compound & space group & system & theory & remark & result \\
\hline
cubic SrTiO$_{3}$ (Pm-3m) with a 3.7% Sb fraction on the Ti sublattice (6.2×10²⁰ cm⁻³) & - & periodically repeated neutral dopants, lattice constants fixed at the undoped r2SCAN values, no SOC & r2SCAN & not checked against measurements; forms that distort the whole host were lower & Fermi level above the conduction band edge 0.108 eV \\
otherwise H-covered Si(110) & - & band of the wag of SiH2 bonded to Cl and Ge (one mode per cell) at the reacting site after the step SiH2Cl2(g) → SiH2Cl* + Cl* (at two bonded surface atoms (bare Si and bare Ge)), 1.3 nm² cell & PBEsol & not checked against measurements; the product may have lower forms; rough, from few k-points & infrared intensity (per cell, summed over both in-plane directions) 98 km/mol \\
rutile SnO2 & P42/mnm & Zn on Sn's site, charge +2, spin 2, about C2v symmetry, nucleus: Sn with 6 O at 2.06 to 2.10 Å, 4.24 Å from the atom with the most spin, mean of 4 alike & HSE06 & a lower, rearranged state exists; the isotropic part lacks core polarization & principal ¹¹⁹Sn hyperfine value (smallest in size) 5.22 MHz; principal ¹¹⁹Sn hyperfine value (middle in size) 6.11 MHz; principal ¹¹⁹Sn hyperfine value (largest in size) 6.15 MHz \\
Ta-terminated (0001) face of θ-TaN & - & ordered monolayer of the amine C8H19N (R-NH2 → RNH2*, R = octyl), grafting density 3.84 molecules/nm², 2 per simulation cell & optB88-vdW on rev-vdW-DF2 geometries & this kind of calculation missed its lab check; such changes were mostly too negative; noisy by about 0.05 eV & change in work function on coating -2.56 eV \\
α-AlF3(01-12) at its fivefold site & - & ligand transfer F* + Zn(C2H5)2 → C2H5* + ZnF(C2H5), which hands C2H5 to a top Al atom (originally bonded to 5 F), 1.92 nm² cell & RPBE//r²SCAN+rVV10 & r2SCAN+rVV10 missed its lab check on barriers; a lower path may exist; the product has a lower form & overall barrier (largest rise from any state to a later one, desorption included) 1.85 eV \\
4H-SiC & P63mc & N on C's site next to Ti on Si's site, 4H polytype, charge 0, spin 1/2, on the hexagonal site of C and the quasi-cubic site of Si, about Cs symmetry, nucleus: Si with 4 C at 1.85 to 1.91 Å, 3.22 Å from the atom with the most spin & DD-PBE0 on HSE06 geometries & the isotropic part lacks core polarization & isotropic ²⁹Si hyperfine coupling a -41.7 MHz; axial ²⁹Si hyperfine coupling b (A∥ = a + 2b) -1.69 MHz \\
the reaction RhCl(CO)2* + Si* → Rh(CO)2* + SiCl* on Rh(211) precovered with 3.7 Si per nm² & - & 1.07 nm² cell & r²SCAN+rVV10//rev-vdW-DF2 & the same calculation in rev-vdW-DF2 missed its lab check on clean surfaces' barriers; the slab's lower magnetic state isn't used; the clean surface's value is doubtful & energy of the transition state less that on the clean surface, both relative to the gas -0.33 eV \\
HfC & Fm-3m & Pd on C's site & PBEsol on r²SCAN geometries & not checked against measurements & solution energy (against bulk Pd and diamond) 4.05 eV \\
wurtzite ZnS doped with 25% Ca on the cation sites & - & cell and ions relaxed to zero stress, one Zn$_{36}$Ca$_{12}$S$_{48}$ SQS cell, single ferroelectric domain & LDA & not checked against measurements; uncertain, as one strain is very soft & piezoelectric constant d33 14.4 pm/V; piezoelectric constant d31 -7.4 pm/V; piezoelectric constant d15 -11.6 pm/V \\
bilayer of SnSSe (S-Sn-Se from the bottom) on SnSSe (Se-Sn-S from the bottom) sliding from AcB CaB to AcB AbC stacking & - & anion positions in capital letters, lowest atomic plane first & r²SCAN+rVV10 & not checked against measurements & lattice constant (fixed at the lone layer's) 3.736 Å; magnitude of the electrostatic potential step across a lone SnSSe layer on this lattice 0.301 V; change in the electrostatic potential step (vacuum above minus below) 37.2 mV; switchable 2D polarization (half the magnitude of the change in the vertical dipole per area) 0.165 pC/m; interlayer binding energy 15.57 meV/Å²; sliding barrier 19.09 meV per unit cell \\
CuAl$_{2}$ (copper dialuminide) & I4/mcm & La$_{Cu}$ & RPBE on r²SCAN geometries & not checked against measurements; the whole cell distorts, so it may depend on the cell's size & solution energy (against bulk La and bulk Cu) 2.61 eV \\
gas-phase reaction Mo(PF3)5 → Mo(PF3)4 + PF3 & - & - & a collision-limit estimate on ωB97M-V//PBE0-D3(BJ) & not checked against measurements & log10 of an upper bound on the high-pressure rate constant in s⁻¹ (200 °C) 1.4; log10 of an upper bound on the high-pressure rate constant in s⁻¹ (300 °C) 4.4; log10 of an upper bound on the high-pressure rate constant in s⁻¹ (400 °C) 6.6 \\